Simulation summary

r2SCAN+rVV10 predicts that the reaction SiHCl3(g) → SiHCl2* + Cl* (dissociative adsorption) at the two atoms of one dimer (bare Si and bare Si) on otherwise hydrogen-covered Si₀.₇₅Ge₀.₂₅(001)-(2×1) surface (2.41 nm² simulation cell) (remark: one random arrangement of the alloy) has a R(Si-Si) in the transition-state geometry, new bond of 3.09 Å, a transition-state interatomic distance of the Cl–Si bond made in the reaction of 2.42 Å, a transition-state interatomic distance of the Si–Cl bond broken in the reaction of 2.16 Å and a lower bound on the imaginary vibrational wavenumber of the transition state of 101 cm^-1.
r2SCAN+rVV10 predicts that the reaction SiH3Cl(g) → SiH2Cl* + H* (dissociative adsorption) at facing atoms of two dimer rows (bare Si and bare Si) on (2×1) reconstruction of clean Si(001) (computational cell spanning 2.36 nm^2) has a Si-Si distance at the transition state (a bond that the reaction forms) of 3.01 Å, a TS bond length of the new H-Si bond of 1.69 Å and a saddle-point distance R(Si···H) of the bond broken in the reaction of 1.68 Å.
r2SCAN+rVV10 predicts that the reaction SiH3CH3(g) → SiH2CH3* + H* (dissociative adsorption) at the two atoms of one dimer (bare Si and bare Si) on clean Si(001)-(2×1) with a single subsurface C dopant atom just under the site (2.36 nm² simulation cell) has a R(Si-Si) in the transition-state geometry, new bond of 3.02 Å, a transition-state interatomic distance of the H–Si bond made in the reaction of 1.60 Å, a transition-state interatomic distance of the Si–H bond broken in the reaction of 1.70 Å and a lower bound on the imaginary vibrational wavenumber of the transition state of 162 cm^-1.